Calculated properties

At the r²SCAN+rVV10 level, GeSb2Te4 (GST124) (R3m) shows an a-axis length of 4.222 Å, a c lattice constant of 42.88 Å, a mass density of 6.222 g/cc, an average nearest-neighbour interatomic distance of 2.962 Å, a d_min(Ge–first shell) of 2.813 Å and a longest Ge bond length in the first coordination shell of 2.813 Å. Experiment gives GeSb2Te4 (stable, layered, R-3m) a density of 6.467 g/cm³ (calculated from lattice parameters).
At the MS-PBEl level, Na2AlGaS4 (I-4) shows an orientationally averaged effective hole mass (harmonic average) of 0.838 m_0.
According to SevenNet-l3i5 (machine-learned potential), ordered Mg0.4Cd0.6Te (R-3m) has a V/N of 28.1 Å³/atom.
At the MS-B86bl level, Ca2SiSe5 (Cm) shows a V/N of 27.8 Å³/atom.
According to DFT-PBEsol, SrMg2Au (Cmcm) has a formation enthalpy of -0.48 eV per atom.
According to WC, tetragonal platinum(II) sulfide (-1.5% axial strain in the [100] direction) has an energy relative to the unstrained structure of 2.095 meV atom⁻¹ and a longitudinal stress in uniaxial tension (+) or compression (−) of -2.243 GPa.
According to rev-vdW-DF2, AgLaYAl (F-43m) has a density of states N(E) averaged over approximately EF ± 0.2 eV of 1.023 states/eV per atom and a mean Fermi velocity ⟨vF⟩ of 2.034 10⁵ m/s.
According to RS-DDH, SnO2 (C2/m) has a calculated minimum vertical band gap of 3.765 eV. Experiment gives SnO2 (P42/mnm) a band gap of 3.7 eV (n-type).
According to DFT-PBEsol, BaSr3Mg2As4 (Cm) (cell parameters taken from BaSr3Mg2P4) (remark: doubtful) has a static εr of 14.9.
At the hybrid DFT (HSE06) level, BaSr2Mg (P4/mmm) shows a lowest optical phonon frequency at Γ (imaginary shown as negative) of 42.92 cm^-1.
At the DFT (r2SCAN) level, Sr2Al3Ge (R-3m) (cell parameters taken from Sr2Al3Sn) shows a phonon-limited basal-plane resistivity at room temperature of 35.04 μΩ-cm, a ρph(300 K) along c of 43.13 μΩ-cm, a total EPC strength λ of 0.695 and an electron mean free path λ (300 K) of 4.985 nm.
According to PET-OMAD-S+D3(BJ) (machine-learned potential), ZrSi2N4 (R3m) has a V/N of 10.0 Å³/atom.
According to hybrid DFT (HSE06), ScTaO4 (scandium tantalate) (C2/c) has a calculated bandgap energy of 5.48 eV.
At the DFT-PBEsol level, WPt2Ni (I4/mmm) shows a bulk modulus B of 307 GPa.
At the PET-MAD-S 1.6 (machine-learned potential) level, WC-type tantalum nitride (-1.5% (10-10) biaxial strain) shows an energy relative to the unstrained structure of 9.822 meV atom⁻¹ and a mean in-plane stress σ∥ (positive = tensile) of -10.31 GPa.
According to DFT-PBEsol, HgAg2SiTe4 (I-42m) has an arithmetic mean of the Voigt and Reuss shear moduli of 14.72 GPa, an E_Hill of 40.08 GPa, an elastic constant C11 of 60.96 GPa, an elastic constant C12 of 41.15 GPa, an elastic constant C13 of 43.06 GPa and an elastic constant C33 of 58.71 GPa.